DFT results

DFT-r2SCAN predicts that tetragonal Al2LaO6Y in I-42m, No. 121 (+1.6% uniaxial strain along [100], other dimensions held) has a hole effective mass mh* harmonically averaged over directions of 1.088 m₀. PBE0@PBE predicts that a sheet of MoO2 has a computed electronic band gap of 2.39 eV. DFT-PBEsol gives rhombohedral GeSnTe2 in R3m, No. 160 (-1% biaxial strain in the (0001) plane) a strain along the (0001) plane normal of 1.047 %. revTPSS gives orthorhombic CdHgS2 in Pmn21, No. 31 a computed electronic band gap of 0.36 eV. PW91 predicts that trigonal Mn2Sb2Sc in P-3m1, No. 164 has a net magnetization of 0.00 μB/atom. DFT (LDA) predicts that a 2D sheet of chromium antimony trisulfide (CrSbS3) (+2.4% biaxial strain in its plane) has a net magnetization of 0.58 μB/atom. DFT-r2SCAN gives a sheet of WSSe (-1.6% biaxial strain in its plane) (remark: doubtful) a CBM depth below vacuum of 3.99 eV. DFT-PBEsol gives trigonal AlCu3In5 in P3m1, No. 156 an E_form of -0.03 eV atom⁻¹.